{"formula": "gaseous SiH(CO)", "case": "name: carbonylhydridosilicon", "xc": "ωB97M-V//ωB97X-D3(BJ)", "remark": "not checked against measurements", "adiabatic ionization potential [eV]": 7.96}
{"formula": "gaseous BF3", "case": "name: boron trifluoride", "xc": "ωB97M-V//ωB97X-D3(BJ)", "remark": "unsure, as CCSD(T) disagrees; may be wrong, to judge by measurements", "adiabatic ionization potential [eV]": 15.22}
{"formula": "gaseous AlF2", "case": "name: aluminium difluoride", "xc": "B2GP-PLYP-D3(BJ)//ωB97X-D3(BJ)", "adiabatic ionization potential [eV]": 8.67}
{"formula": "gaseous Rh(C2H4)2", "case": "name: bis(ethylene)rhodium", "xc": "ωB97M-V//ωB97X-D3(BJ)", "remark": "not checked against measurements; a ground state's spin is unsure", "adiabatic ionization potential [eV]": 6.96}
{"formula": "gaseous Mo(CO)4(PF3)", "case": "name: tetracarbonyl(trifluorophosphine)molybdenum", "xc": "ωB97M-V//ωB97X-D3(BJ)", "remark": "not checked against measurements; far from the other functionals", "adiabatic ionization potential [eV]": 7.94}
{"formula": "gaseous ZrO", "case": "name: zirconium monoxide", "xc": "CCSD(T)//ωB97X-D3(BJ)", "remark": "a ground state's spin is unsure", "adiabatic ionization potential [eV]": 6.89}
{"formula": "gaseous Os(OH)", "case": "name: hydroxoosmium", "xc": "r²SCAN-D4//ωB97X-D3(BJ)", "remark": "not checked against measurements", "adiabatic ionization potential [eV]": 8.37, "vertical electron affinity EA_v [eV]": 0.89, "adiabatic electron affinity (AEA) [eV]": 1.06, "anion vertical electron detachment energy (VEDE) [eV]": 1.44}
{"formula": "gaseous GeCl2(NEt2)", "case": "name: dichloro(diethylamido)germanium", "xc": "ωB97M-V//ωB97X-D3(BJ)", "remark": "not checked against measurements; the ion is at best metastable", "adiabatic ionization potential [eV]": 7.22}
{"formula": "gaseous Ge(SiH3)4", "case": "name: tetrakis(silyl)germane", "xc": "ωB97M-V//ωB97X-D3(BJ)", "remark": "not checked against measurements", "adiabatic ionization potential [eV]": 8.62, "adiabatic electron affinity (AEA) [eV]": 0.22, "anion vertical electron detachment energy (VEDE) [eV]": 1.55}
{"formula": "gaseous MoCp(CO)", "case": "name: carbonyl(cyclopentadienyl)molybdenum", "xc": "B2GP-PLYP-D3(BJ)//ωB97X-D3(BJ)", "remark": "this method's mean absolute error is over its lab check's limit; a ground state's spin is unsure; spin-contaminated", "adiabatic ionization potential [eV]": 6.48}
{"formula": "gaseous Fe(CO)3(N2)", "case": "name: tricarbonyl(dinitrogen)iron", "xc": "B2GP-PLYP-D3(BJ)//ωB97X-D3(BJ)", "remark": "not checked against measurements; spin-contaminated; a ground state's spin is unsure", "adiabatic ionization potential [eV]": 6.93}
{"formula": "gaseous CH2FCH2F", "case": "name: 1,2-difluoroethane", "xc": "r²SCAN-D4//ωB97X-D3(BJ)", "adiabatic ionization potential [eV]": 10.97}
{"formula": "gaseous GeBr2", "case": "name: dibromogermylene", "xc": "CCSD(T)//ωB97X-D3(BJ)", "remark": "not checked against measurements", "adiabatic ionization potential [eV]": 9.66, "vertical electron affinity EA_v [eV]": 1.39, "adiabatic electron affinity (AEA) [eV]": 1.64, "anion vertical electron detachment energy (VEDE) [eV]": 1.82}
{"formula": "gaseous NiOBr", "case": "name: bromooxonickel", "xc": "ωB97M-V//ωB97X-D3(BJ)", "remark": "not checked against measurements", "IP_ad (cation rearranges during geometry optimization) [eV]": 9.81, "vertical electron affinity EA_v [eV]": 3.38, "adiabatic electron affinity (AEA) [eV]": 3.37, "anion vertical electron detachment energy (VEDE) [eV]": 3.44}
{"formula": "gaseous ZrCl3I", "case": "name: trichloroiodozirconium", "xc": "B2GP-PLYP-D3(BJ)//ωB97X-D3(BJ)", "remark": "not checked against measurements", "adiabatic ionization potential [eV]": 9.84, "adiabatic electron affinity (AEA) [eV]": 1.64}
{"formula": "gaseous RuO2", "case": "name: ruthenium dioxide", "xc": "PBE0-D3(BJ)//ωB97X-D3(BJ)", "remark": "not checked against measurements", "adiabatic ionization potential [eV]": 9.89, "vertical electron affinity EA_v [eV]": 2.18, "adiabatic electron affinity (AEA) [eV]": 2.28, "anion vertical electron detachment energy (VEDE) [eV]": 2.33}
{"formula": "gaseous CoCp(CO)(N2)", "case": "name: carbonyl(cyclopentadienyl)(dinitrogen)cobalt", "xc": "r²SCAN-D4//ωB97X-D3(BJ)", "remark": "not checked against measurements; the double hybrid and the other functionals disagree; a ground state's spin is unsure", "adiabatic ionization potential [eV]": 7.03, "vertical electron affinity EA_v [eV]": 0.33}
{"formula": "gaseous BMeF2", "case": "name: difluoro(methyl)borane", "xc": "PBE0-D3(BJ)//ωB97X-D3(BJ)", "remark": "a structure keeps a stray imaginary mode", "adiabatic ionization potential [eV]": 11.62}
{"formula": "gaseous IrH3", "case": "name: iridium trihydride", "xc": "B2GP-PLYP-D3(BJ)//ωB97X-D3(BJ)", "remark": "not checked against measurements", "adiabatic ionization potential [eV]": 8.92, "vertical electron affinity EA_v [eV]": 0.37, "adiabatic electron affinity (AEA) [eV]": 0.83, "anion vertical electron detachment energy (VEDE) [eV]": 2.37}
{"formula": "gaseous GaHEt2", "case": "name: diethylhydridogallium", "xc": "PBE0-D3(BJ)//ωB97X-D3(BJ)", "remark": "not checked against measurements", "adiabatic ionization potential [eV]": 8.15}
{"formula": "gaseous WFCl", "case": "name: chlorofluorotungsten", "xc": "B2GP-PLYP-D3(BJ)//ωB97X-D3(BJ)", "remark": "not checked against measurements; a ground state's spin is unsure", "adiabatic ionization potential [eV]": 8.29, "vertical electron affinity EA_v [eV]": 1.16, "adiabatic electron affinity (AEA) [eV]": 1.54, "anion vertical electron detachment energy (VEDE) [eV]": 1.96}
{"formula": "gaseous GaCl(StBu)", "case": "name: (tert-butanethiolato)chlorogallium", "xc": "ωB97M-V//ωB97X-D3(BJ)", "remark": "not checked against measurements", "adiabatic ionization potential [eV]": 6.99}
{"formula": "gaseous CF3OCHF2", "case": "name: difluoromethyl trifluoromethyl ether", "xc": "PBE0-D3(BJ)//ωB97X-D3(BJ)", "remark": "the ion is at best metastable", "adiabatic ionization potential [eV]": 12.39}
{"formula": "gaseous NiHF", "case": "name: fluorohydridonickel", "xc": "ωB97M-V//ωB97X-D3(BJ)", "remark": "not checked against measurements", "IP_ad (cation rearranges during geometry optimization) [eV]": 7.93, "vertical electron affinity EA_v [eV]": 1.86, "adiabatic electron affinity (AEA) [eV]": 2.04, "anion vertical electron detachment energy (VEDE) [eV]": 2.12}
{"formula": "gaseous Co(NO)(OH2)", "case": "name: aqua(nitrosyl)cobalt", "xc": "ωB97M-V//ωB97X-D3(BJ)", "remark": "not checked against measurements; spin-contaminated; a ground state's spin is unsure", "adiabatic ionization potential [eV]": 6.23}
{"formula": "gaseous Ga(NH2)", "case": "name: amidogallium", "xc": "r²SCAN-D4//ωB97X-D3(BJ)", "remark": "not checked against measurements", "adiabatic ionization potential [eV]": 8.52}
{"formula": "gaseous Ir(Me-amd)(C2H4)", "case": "name: (N,N'-dimethylacetamidinato)(ethylene)iridium", "xc": "B2GP-PLYP-D3(BJ)//ωB97X-D3(BJ)", "remark": "not checked against measurements", "adiabatic ionization potential [eV]": 6.24, "adiabatic electron affinity (AEA) [eV]": 0.87, "anion vertical electron detachment energy (VEDE) [eV]": 1.71}
{"formula": "gaseous AlI2", "case": "name: aluminium diiodide", "xc": "ωB97M-V//ωB97X-D3(BJ)", "adiabatic ionization potential [eV]": 7.15}
{"formula": "gaseous ZrCl2I", "case": "name: dichloroiodozirconium", "xc": "CCSD(T)//ωB97X-D3(BJ)", "remark": "not checked against measurements", "adiabatic ionization potential [eV]": 7.70}
{"formula": "gaseous CoF(NH2)", "case": "name: amidofluorocobalt", "xc": "CCSD(T)//ωB97X-D3(BJ)", "remark": "not checked against measurements; a ground state's spin is unsure", "adiabatic ionization potential [eV]": 9.32}
{"formula": "gaseous FeH(CO)2", "case": "name: dicarbonylhydridoiron", "xc": "B2GP-PLYP-D3(BJ)//ωB97X-D3(BJ)", "remark": "not checked against measurements; a ground state's spin is unsure; spin-contaminated; a structure keeps a stray imaginary mode", "adiabatic ionization potential [eV]": 7.17}
{"formula": "gaseous SnMe2(NHtBu)", "case": "name: (tert-butylamido)dimethyltin", "xc": "ωB97M-V//ωB97X-D3(BJ)", "remark": "not checked against measurements", "adiabatic ionization potential [eV]": 5.96}